Simulation summary

## zinc-blende ZnSe (space group F-43m)
r2SCAN results
unit-cell edge length a: 5.666 Å
measured: a = 5.65 Å (zinc blende)

## trigonal Se (space group P3221)
PBE results
unit-cell edge length a: 4.530 Å
c-axis length: 5.042 Å
measured: a = 4.36, c = 4.95 Å (gray, 298 K)